Compound	Space group	System	Method	Remark	Result
interstitial F at the (131) twin boundary of C54-TiSi2	-	solute density 1.37 per nm², axis labels chosen so that a < b < c	r2SCAN	not checked against measurements	segregation energy from the same sort of site in bulk TiSi2 (negative if bound) at the most stable site -1.00 eV
amorphous mixed oxide of indium, gallium and zinc in the atomic proportions 3:2:1	-	Zn atom (bonded to 5 O at 1.99 to 2.15 Å), pristine, quenched model 1	HSE06 on r²SCAN geometries	such values missed their lab check; a learned potential made the glass	⁶⁷Zn C_Q 17.8 MHz
hydrogenated a-SiCN containing 39 atom % H (Si36N22C28H54 supercell)	-	reaction Si-C + NH3 → Si-NH2 + H-C of one molecule with one Si-C bond, at one 1.85 Å bond picked as typical, with the attacked Si bonded to 1 H, 1 N and 2 C, and the leaving C to 1 H and 3 Si at angles of 106°, 110° and 116° to the bond, in the product	r²SCAN+rVV10	the glass is a bond-switching model	internuclear distance r between the attacked silicon and the leaving carbon 2.88 Å; Si(attacked)–N(molecule) distance 1.71 Å; distance between the N of the molecule and the transferred H 3.71 Å; distance d(C–H) between the leaving and transferred atoms 1.08 Å
amorphous mixed oxide of indium, gallium and zinc in the atomic proportions 1:4:1	-	Ga atom (neighbours O at 1.88, 1.95, 1.96 and 2.21 Å; H at 1.53 Å; nearest metal Ga at 3.05 Å; 1.53 Å from the defect) at an O vacancy holding two H (charge 0; as two H on metals; the missing O was bonded to 1 In and 2 Ga; nearest metals Ga at 2.1 Å, Ga at 2.4 Å, In at 2.5 Å, Ga at 2.9 Å and Ga at 3.3 Å)	r2SCAN	not checked against measurements; a learned potential made the glass; with the core hole its sign may differ	Ga 1s XPS binding energy shift (initial-state approximation) referenced to the mean of all Ga sites in the defect-free film -0.44 eV; initial-state gallium 1s core-electron binding energy minus that of the same atom without the defect -0.41 eV
elementary step HCOOH* → HCO* + OH* on Mo(110) at an Br precoverage of 5.3 nm⁻²	-	slab cell with a surface area of 1.12 nm²	harmonic transition-state theory on RPBE//rev-vdW-DF2	the layer rearranges into a higher form than its reference, and a lower one may exist	log10 of the reverse rate coefficient in s⁻¹ per surface site at 300 °C, for unit coverages of the reacting species -0.6
a-InGaZnO4 model prepared by cooling at 270 K/ps	-	Zn atom (neighbours O at 1.89, 2.06, 2.17 and 2.19 Å; nearest metal Zn at 2.96 Å; 4.45 Å from the defect) at an O vacancy (charge +1; the missing O was bonded to 3 In and 1 Ga; nearest metals In at 1.5 Å, In at 2.1 Å, In at 2.4 Å, Ga at 2.8 Å and In at 3.6 Å)	r2SCAN	not checked against measurements; a learned potential made the glass; the isotropic part lacks core polarization; this form is never the stable one in HSE06	⁶⁷Zn isotropic hyperfine parameter A_iso 19.3 MHz; ⁶⁷Zn hyperfine coupling Axx (smallest-magnitude principal value) 18.6 MHz; principal ⁶⁷Zn hyperfine coupling constant of intermediate magnitude 19.0 MHz; largest-magnitude ⁶⁷Zn A-tensor principal component 20.2 MHz
α-quartz SiO2(0001) with a geminal silanol surface concentration of 9.7 × 10¹⁴ cm⁻²	-	surface O atom (bonded to H, and to N of the adsorbate; accepting an H bond from O, donating an H bond to O; 0.5 Å above the adsorbate-free surface's top heavy atom) beside reacted NH (turned into H2NO (with OH from the slab, on Si)), 0.70 nm⁻² coverage	HSE06 ΔSCF on r²SCAN+rVV10 geometries	its lab check passed, but had no case like this; other products may be lower	BE(O 1s) relative to E_vac of the surface prior to adsorption (single-line experimental calibration) 539.29 eV; O 1s binding energy shift relative to the substrate peak 1.31 eV
clean W(110)	-	reaction HfCl4 → HfCl3* + Cl* at a full inhibitor layer of isopropanol (bound by iPrOH → C3H7O* + ½ H2; 4.0 per nm²), in-plane cell area 1.48 nm²	rev-vdW-DF2//r²SCAN+rVV10	not checked against measurements; the inhibitors move aside, over an unknown barrier; the top may be a constrained point on the way into the layer	transition-state energy relative to the separated reactants 0.72 eV; transition-state energy difference between the inhibited and uninhibited surfaces (inhibited − uninhibited, each at its best site) 3.34 eV
amorphous mixed oxide of indium, gallium and zinc in the atomic proportions 2:1:1	-	In atom (bonded to 6 O; 3.97 Å from the defect) at an O vacancy (charge 0; the missing O was bonded to 1 In, 1 Ga and 1 Zn; nearest metals Zn at 1.5 Å, Ga at 1.7 Å, In at 2.1 Å, Ga at 2.9 Å and Zn at 3.5 Å)	r2SCAN	not checked against measurements; a learned potential made the glass; with the core hole its sign may differ	In 1s XPS binding energy shift (initial-state approximation) referenced to the mean of all In sites in the defect-free film 0.07 eV; initial-state indium 1s core-electron binding energy minus that of the same atom without the defect -0.13 eV
β-Si3N4(0001) surface with 6.0 NH2 and 6.0 NH groups per nm²	-	C atom (in C4H12NSi; bonded to 3 H and C; one of 3 alike) of the adsorbed product of the step N-H* + SiH2(NHtBu)2 → N-SiH2(NHtBu)* + tBuNH2, 0.67 nm⁻² coverage	r²SCAN+rVV10	the product may have lower forms	r(C-H) 1.09 Å; bond distance R(C–C) 1.53 Å; height relative to the topmost heavy atom of the surface before adsorption 4.2 Å
4H-CSi	P6_3mc, hexagonal	interstitial Ni (Ni_{i})	r2SCAN	a lower state may be missing	unpaired-spin count for q = +2 2; unpaired-spin count for q = +1 1; unpaired-spin count for q = 0 0.0; m_loc(Ni), q = +2, PAW-sphere projection 1.13 μ_B; m_loc(Ni), q = +1, PAW-sphere projection 0.43 μ_B
isolated Ru adatom on Cu(111) with 25% Pd in the top layer	-	-	transition-state theory on PBEsol with r²SCAN+rVV10's prefactor	not checked against measurements; the added element's arrangement is assumed	hop frequency per pathway in the easiest direction at 25 °C 1e+08 s⁻¹; hop frequency per pathway in the easiest direction at 100 °C 7.2e+08 s⁻¹; hop frequency per pathway in the easiest direction at 250 °C 6.5e+09 s⁻¹; hop frequency per pathway in the easiest direction at 400 °C 2.2e+10 s⁻¹
amorphous mixed oxide of indium, gallium and zinc in the atomic proportions 1:1:2	-	O atom (bonded to 2 In and 2 Zn; 2.81 Å from the defect) at interstitial H (charge -1; as H on metal; nearest metals Zn at 1.7 Å, In at 2.0 Å, Zn at 2.5 Å, Ga at 3.1 Å and Zn at 3.1 Å)	r2SCAN	such values missed their lab check; a learned potential made the glass; usually not the lowest form at this charge	C_Q(¹⁷O) 0.85 MHz; electric field gradient asymmetry parameter 0.86
the reaction HI* + O* → OH* + I* on Si-terminated hexagonal MoSi2(10-11)	-	-	harmonic transition-state theory on rev-vdW-DF2	this method missed its lab check on barriers	log10 of the forward rate constant in site⁻¹ s⁻¹ at 200 °C and unit coverages 11.5; log10 of the forward rate constant in site⁻¹ s⁻¹ at 300 °C and unit coverages 11.6; log10 of the forward rate constant in site⁻¹ s⁻¹ at 400 °C and unit coverages 11.7
amorphous mixed oxide of indium, gallium and zinc in the atomic proportions 4:1:1	-	In atom (bonded to 5 O; to 6 O without the defect; 2.54 Å from the defect) at an O vacancy (charge +2; the missing O was bonded to 4 In; nearest metals In at 2.3 Å, In at 2.3 Å, In at 2.5 Å, In at 2.6 Å and Ga at 3.7 Å)	r2SCAN	not checked against measurements; a learned potential made the glass; without the cell's charged background, about 0.2 eV higher per unit of positive charge; with the core hole its sign may differ	In 1s XPS binding energy shift (initial-state approximation) referenced to the mean of all In sites in the defect-free film 0.33 eV; initial-state indium 1s core-electron binding energy minus that of the same atom without the defect 0.53 eV
free pair of neutral fluorine and rubidium atoms	-	lowest-energy electronic solution found, vs. two non-interacting atoms	scalar-relativistic Hartree-Fock	not checked against measurements	pair interaction energy at an interatomic distance of 0.45 Å 942.8 eV; pair interaction energy at an interatomic distance of 0.5 Å 704.2 eV; pair interaction energy at an interatomic distance of 0.6 Å 413.1 eV; pair interaction energy at an interatomic distance of 0.7 Å 243.5 eV; pair interaction energy at an interatomic distance of 0.8 Å 142.9 eV; pair interaction energy at an interatomic distance of 0.9 Å 85.27 eV
MgO:Be (rock salt, 4 Be_Mg in 16 f.u.)	-	one quasi-random cell, (001) film at +1% biaxial strain, space group P1, pseudocubic axes a ≤ b, single domain at 0 K and fixed strain	r²SCAN+rVV10 with PBEsol's Born charges and ε∞	this method missed its lab check; r2SCAN+rVV10 misses the rise in permittivity seen in real (Be,Mg)O films	lowest eigenvalue of ε(0) 8.78; middle principal value of the diagonalised static permittivity tensor 9.49; highest principal value of the static permittivity tensor 11.1
the gas-phase dissociative electron attachment e⁻ + OCH3 → HCHO + H⁻	-	parent molecule: methoxy radical	B2GP-PLYP-D3(BJ)//ωB97X-D3(BJ)	not checked against measurements	0 K thermochemical limit for the reaction 0.34 eV
gaseous GeOF⁻	-	singlet, anion of: fluorooxogermanium	ωB97X-D3(BJ)	-	Ge–O distance 1.669 Å; Ge–F distance 1.864 Å; F–Ge–O valence angle 106 deg
180° wall with an (110) wall plane in the polar o-phase (Pca2_1) of ZrO2	-	with the tetragonal pattern kept and the polar layers in register	HSE06 on r²SCAN+rVV10 geometries	not checked against measurements	theoretical band-gap energy (of a single domain, on the supercell's k-mesh) 5.57 eV; theoretical band-gap energy (with the walls, on the supercell's k-mesh) 5.58 eV; VBM energy measured from the VBM of a single domain 0.01 eV; conduction band edge energy referenced to the single-domain conduction band edge 0.03 eV
Ru(10-11): CCHCHC* → 2 CHC*	-	-	rev-vdW-DF2	not checked against measurements	energy change of the surface reaction, each species adsorbed on its own 0.20 eV
gaseous TeH(OMe)	-	name: hydrido(methoxo)tellurium	ωB97M-V without VV10//ωB97X-D3(BJ)	-	magnitude of the dipole moment 1.26 D
HF2⁻-mediated Si–O bond scission in the SiO2 model cluster Si(OH)F2-OSiH3 in water	-	microsolvated by 6 extra waters, 1 mol/L etchant, associative route	PBE0-D3(BJ)/SMD//B3LYP-D4	this method missed its lab check	G(reactant complex) − G(separated reactants) at 25 °C 12.1 kJ mol⁻¹; Gibbs free energy of the first transition state (Si-F bond formation) relative to the separated reactants at 25 °C 30.1 kJ mol⁻¹; G_rel of the 1st intermediate (adduct, T = 25 °C, referenced to separated reactants) 3.1 kJ mol⁻¹; Gibbs free energy of TS2 (Si–F bond formation with H transfer) relative to the separated reactants at 25 °C 37.0 kJ mol⁻¹; Gibbs free energy of the second intermediate (adduct) relative to the separated reactants at 25 °C 6.1 kJ mol⁻¹; G(INT3, adduct) − G(separated reactants) at 25 °C 7.6 kJ mol⁻¹
gas-phase dissociative ionization e⁻ + Mo(CO)5(CNMe) → Mo(CO)5⁺ + CNMe + 2 e⁻	-	CNMe: methyl isocyanide	ωB97M-V//ωB97X-D3(BJ)	not checked against measurements; far from the other functionals	0 K thermochemical limit for the reaction 9.62 eV